DFT results

r2SCAN gives Ag7ScF12 (R-3) an elastic constant C11 of 94.3 GPa, an elastic constant C12 of 70.4 GPa, an elastic constant C13 of 48.6 GPa, an elastic constant C33 of 52.6 GPa, an elastic constant C44 of 9.5 GPa and an elastic constant C14 of 0.7 GPa.
r2SCAN gives IrFe2 (C2/m) an elastic constant C46 of 0.7 GPa.
r2SCAN predicts that NiMg3Y (P21/m) has an elastic constant C46 of 6.2 GPa.
r2SCAN+rVV10 gives V2NiSe4S2 (C2/m) an elastic constant C44 of 18.1 GPa, an elastic constant C55 of 17.1 GPa, an elastic constant C66 of 11.0 GPa, an elastic constant C15 of 1.8 GPa, an elastic constant C25 of 4.4 GPa and an elastic constant C35 of 20.2 GPa.
r2SCAN predicts that Sc6AsP2S3 (C2/m) has an elastic constant C46 of -9.0 GPa.
r2SCAN gives Ti3Hf2C4 (C2/m) an elastic constant C44 of 149 GPa, an elastic constant C55 of 160 GPa, an elastic constant C66 of 140 GPa, an elastic constant C15 of -3.1 GPa, an elastic constant C25 of 6.8 GPa and an elastic constant C35 of 31.6 GPa.
r2SCAN gives farringtonite Mg3P2O8 an elastic constant C46 of -2.3 GPa.
r2SCAN predicts that Y4CuSe2S (P2/m) has an elastic constant C46 of 18.7 GPa.
r2SCAN gives AgPdHf (I4mm) an elastic constant C11 of 197 GPa, an elastic constant C12 of 154 GPa, an elastic constant C13 of 107 GPa, an elastic constant C33 of 244 GPa, an elastic constant C44 of 67.4 GPa and an elastic constant C66 of 109 GPa.
r2SCAN gives Ga3ZnSc4 (R-3m) an elastic constant C11 of 173 GPa, an elastic constant C12 of 51.7 GPa, an elastic constant C13 of 28.8 GPa, an elastic constant C33 of 195 GPa, an elastic constant C44 of 38.2 GPa and an elastic constant C14 of -30.0 GPa.
r2SCAN predicts that ScSi2 (C2/m) has an elastic constant C46 of -1.0 GPa.
r2SCAN gives Zn3Ag3Mg (P63/m) an elastic constant C11 of 118 GPa, an elastic constant C12 of 81.1 GPa, an elastic constant C13 of 73.5 GPa, an elastic constant C33 of 139 GPa and an elastic constant C44 of 32.1 GPa.
r2SCAN predicts that Ni2LaP2 (I4/mmm) has an elastic constant C11 of 241 GPa, an elastic constant C12 of 49.4 GPa, an elastic constant C13 of 90.5 GPa, an elastic constant C33 of 89.4 GPa, an elastic constant C44 of 69.7 GPa and an elastic constant C66 of 53.5 GPa.
r2SCAN+rVV10 gives IrCaBa2 (Immm) an elastic constant C11 of 40.3 GPa, an elastic constant C12 of 11.0 GPa, an elastic constant C13 of 11.0 GPa, an elastic constant C22 of 60.4 GPa, an elastic constant C23 of 5.7 GPa and an elastic constant C33 of 15.4 GPa.
r2SCAN predicts that LaPdZn3 (Cmcm) has an elastic constant C11 of 120 GPa, an elastic constant C12 of 65.2 GPa, an elastic constant C13 of 68.7 GPa, an elastic constant C22 of 106 GPa, an elastic constant C23 of 84.0 GPa and an elastic constant C33 of 88.9 GPa.
r2SCAN+U gives Sr2CoO4 (Cmce) an elastic constant C44 of 78.2 GPa, an elastic constant C55 of 66.5 GPa and an elastic constant C66 of 66.4 GPa.